β-Si3N4, C atom occupying a N lattice site adjacent to a C atom occupying a Si lattice site, charge 0, Cs symmetry, local vibrational mode: the highest of 3, in a phonon gap by RPBE at r2SCAN's lattice (remark: its lab check passed, but had no case like this; may lie within the host's longitudinal optical band) → ν_harm 789 cm-1